Calculated properties

FeNiCu2 (space group No. 99) was studied in GGA-PBEsol, where its formation energy equals 0.04 eV per atom.

PdNi2Zn (space group P4/mmm) was studied in HSE03, where its lowest zone-center optical phonon frequency (negative if imaginary) equals 131.7 cm⁻¹.